[r2SCAN+rVV10] MnZn7In15Sn8BiSb32 (P1): density = 5.69 g/cm³, energy above competing phases = 30 meV/atom, cohesive energy = 2.84 eV/atom, states at Fermi level = 0.02 per eV per atom
[r2SCAN+U+rVV10] tungsten technetium oxide W2Tc2O13 (C2): density = 5.17 g/cm³, energy above competing phases = 40 meV/atom
[MS2] zinc indium telluride Zn5InTe6 (R3m): density = 5.92 g/cm³, states at Fermi level = 0.08 per eV per atom
[r2SCAN meta-GGA] tungsten nitride WN2 (P6422): density = 5.65 g/cm³, energy above competing phases = 173 meV/atom, cohesive energy = 6.15 eV/atom [measured: WN2 (phase not stated): density = 7.7 g/cm³ (298 K)]
[r2SCAN meta-GGA] Ti3In2Sn intermetallic (P4/mmm): density = 7.06 g/cm³, energy above competing phases = 71 meV/atom, cohesive energy = 3.93 eV/atom, states at Fermi level = 0.53 per eV per atom
[r2SCAN meta-GGA] Ti5PtB8 (P-6m2): density = 6.43 g/cm³, energy above competing phases = 58 meV/atom, cohesive energy = 6.66 eV/atom, states at Fermi level = 0.39 per eV per atom
[r2SCAN meta-GGA] copper aluminum selenide Cu6Al19Se32 (P-42m): density = 4.26 g/cm³, energy above competing phases = 6 meV/atom, cohesive energy = 3.91 eV/atom, states at Fermi level = 0.25 per eV per atom
[r2SCAN meta-GGA] Mn5Ga3 intermetallic (Cmmm): density = 7.10 g/cm³, energy above competing phases = 25 meV/atom, cohesive energy = 3.26 eV/atom, states at Fermi level = 0.58 per eV per atom